Q: What does HSE06 hybrid DFT give for a defect pair of silicon replacing yttrium and calcium replacing yttrium in cubic Y2O3 (charge -1, spin 1/2, on the Y site with 6 O at a mean 2.28 Å and the Y site with 6 O at a mean 2.28 Å, about C1 symmetry, nucleus: Y with 6 O at 2.20 to 2.66 Å, with the most spin) (remark: hardly checked against measurements for such a metal; this charge is never the stable one; the orbital term is left out, and may be large; the isotropic part lacks core polarization)?
A: The A_iso(⁸⁹Y) is -77.6 MHz and the axial component b of the ⁸⁹Y hyperfine tensor (where A∥ = a + 2b) is -4.15 MHz.